Simulation summary

At the r2SCAN+rVV10 level, layered hexagonal (held flat) Al0.67Sc0.33N with B on 16.7% of the cation sites (clamped to the wurtzite phase's (0001) plane at +2% biaxial strain, one quasi-random Al24Sc16B8N48 cell) shows a volume per cation site of 21.59 Å³, a c/a ratio of 1.410 and a mean in-plane stress (positive if tensile) of -5.4 GPa.
At the r2SCAN-D4//ωB97X-D3(BJ) level, the gas-phase bond fission of CrOF yielding CrO + F (remark: not checked against measurements) shows a bond dissociation energy at 0 K of 5.67 eV.
According to optB88-vdW on rev-vdW-DF2 geometries, an ordered monolayer of the amine C8H19N (R-NH2 → RNH2*, R = octyl) on bare Cu2O(111) surface (4.84 × 10¹⁴ molecules/cm², 3 per cell) (remark: this kind of calculation missed its lab check; such changes were mostly too negative; a non-stoichiometric surface may be more stable; not every molecule is bonded to the surface; includes a rearrangement of the surface) has a change in work function on coating (the step in the vacuum level, with no band bending) of -2.56 eV.
According to r2SCAN, Si3Ge (P-4m2) with Te on 2.08% of the Ge sites (2.5×10²⁰ cm⁻³) (ordered alloy, periodic array of neutral dopants, at the undoped r2SCAN lattice, no spin-orbit coupling) (remark: not checked against measurements) has a shift of the valence band edge on doping (aligned at the host's cores) of -0.023 eV, a spectral weight kept by the valence band edge of 98 %, a share of the valence band edge on Te of 0.5 %, a shift of the conduction band edge on doping (aligned at the host's cores) of -0.171 eV, a spectral weight kept by the conduction band edge of 80 % and a share of the conduction band edge on Te of 6.8 %.
According to LC-ωPBE-D3(BJ)/SMD//B3LYP-D4, B–N bond cleavage in B(OH)2-NHSiH3 (a cluster model of SiBN) by HF2⁻ in aqueous solution (3 added explicit waters, c(etchant) = 1 mol/L, along the associative path) (remark: this method missed its lab check) has a Gibbs energy barrier at 25 °C (largest rise from the reactants or any minimum reached first) of 73.9 kJ/mol and a log10 of the Eyring rate per bond in s⁻¹ (25 °C, 1 mol/L of etchant) of -0.2.
At the LAK on r2SCAN geometries level, an O atom (bonded to 2 In and 2 Zn at 1.90 to 2.35 Å) in amorphous-phase InGaZnO4 (defect-free quenched configuration #8) (remark: such values missed their lab check; a learned potential made the glass) shows a quadrupole coupling C_Q of ¹⁷O of 2.89 MHz.
According to harmonic transition-state theory on RPBE//rev-vdW-DF2, the reaction MoHCp2* → MoH(Cp)* + (Cp)* on Si-terminated tetragonal MoSi2(112) (remark: the surface itself rearranges) has a log10 of the backward rate constant in s⁻¹ (300 °C, per site at unit coverages) of -9.2.
According to RPBE//rev-vdW-DF2, N2H4* → NH2NH* + H* on Mo(111) (remark: not checked against measurements) has a reaction energy (each species adsorbed separately) of -1.06 eV.
According to PBEsol, Ti replacing Ga (TiGa) in α-gallium(III) oxide (space group R-3c, rhombohedral) (defect charge of +1) has an on-site force constant of Ti (softest direction) of 20.0 eV/Å², an on-site force constant of Ti (intermediate direction) of 23.8 eV/Å² and an on-site force constant of Ti (stiffest direction) of 23.8 eV/Å².
According to LAK, ullmannite (nickel antimony sulfide) (r2SCAN-relaxed structure) has a mean Fermi velocity of 3.61 ×10⁵ m/s.
At the optB88-vdW//rev-vdW-DF2 level, the reaction NH3* + O* → NH2* + OH* on the Co/Si-terminated CoSi(100) surface (remark: the same calculation in rev-vdW-DF2 missed its lab check; a lower minimum lies just before the saddle) shows an activation barrier from the separately adsorbed reactants of 0.84 eV.
At the r2SCAN level, slip by 1/2[1-10] on (111) in TiN (space group Fm-3m) shows a slip vector length of 2.993 Å.
According to r2SCAN, W substituting for Ru at the Σ5 (310)[001] symmetric tilt grain boundary in CsCl-type RuAl (substituting on the most compressed Ru site, one solute atom per 0.84 nm²) (remark: not checked against measurements) has a segregation energy from a substitutional site in bulk RuAl (negative if bound) of 0.78 eV.
According to rev-vdW-DF2, the m-HfO2(-111)-supported Pt_6 cluster (bare support) (lowest total energy among the structures sampled, no cluster-surface reaction) (remark: the same calculation in r2SCAN+rVV10 missed its lab check; rests on an intact structure that is metastable against reacting with the surface; the program warned about an electronic state) has a binding energy per atom against free atoms (positive if bound) of 4.34 eV.
According to LAK + Landauer transport, the rock-salt ZrN(001) / bcc W(110) junction (written bottom/top, 4:6 surface unit cells matched, mismatch strain up to 1.8%, each crystal twisted by 11° from the previous one (close-packed rows)) (remark: the same calculation in r2SCAN missed its lab check on sharp joins of pure metals; an idealized interface) has a specific resistance of 3.99 fΩ m², a mean electron reflection probability (incident from the lower ZrN) of 81.7 %, a mean electron reflection probability (incident from the upper W) of 72.8 % and a Landauer conductance per area of 0.1935 ×10¹⁵ S/m².
At the transition-state theory with Eckart tunneling on PBE0-D3(BJ)//ωB97X-D3(BJ) level, the gas-phase reaction Ru(EtCp)(dmpd) + Si(NH2)4 → Ru(NHSi(NH2)3)(dmpd) + EtCpH (second reactant: a molecular model of an amino group; surface modeled: silicon nitride; EtCpH: 1-ethylcyclopentadiene, dmpd: 2,4-dimethylpentadienyl) (remark: not checked against measurements; another of the model's groups binds in the highest saddle, which may lie too low) shows a log10 of the rate constant in cm³ molecule⁻¹ s⁻¹ (100 °C, high-pressure limit) of -36.7, a log10 of the rate constant in cm³ molecule⁻¹ s⁻¹ (200 °C, high-pressure limit) of -32.4, a log10 of the rate constant in cm³ molecule⁻¹ s⁻¹ (300 °C, high-pressure limit) of -29.6 and a log10 of the rate constant in cm³ molecule⁻¹ s⁻¹ (400 °C, high-pressure limit) of -27.6.